Simulation summary

| Formula | Space group | System | Functional | Result |
|---|---|---|---|---|
| wurtzite GaN | P63mc | Zn on Ga's site next to Zn on Ga's site, charge -1, spin 1/2, about Cs symmetry, nucleus: Ga with 4 N at 1.92 to 1.96 Å, 3.69 Å from the atom with the most spin, mean of 2 alike | r2SCAN on HSE06 geometries | ⁶⁹Ga quadrupolar coupling constant C_Q -8.71 MHz; Voronoi atomic spin population ρ -0.002 electrons |
| monoclinic gallium oxide | - | complex of an aluminum-on-gallium substitution and a lithium-on-gallium substitution, charge 0, spin 1, on the Ga site with 4 O at a mean 1.84 Å and the Ga site with 6 O at a mean 2.00 Å, about C1 symmetry, nucleus: Ga with 4 O at 1.81 to 1.89 Å, 1.89 Å from the atom with the most spin | HSE | ⁶⁹Ga quadrupolar coupling constant C_Q -24.5 MHz; nuclear quadrupole coupling asymmetry η 0.86; Voronoi atomic spin population ρ -0.006 electrons; N_s↑ − N_s↓ in the atom's PAW sphere -0.005 electrons; l = 1 component of the spin population in the atom's PAW sphere -0.010 electrons; integrated d spin density inside the atomic PAW sphere 0.005 electrons |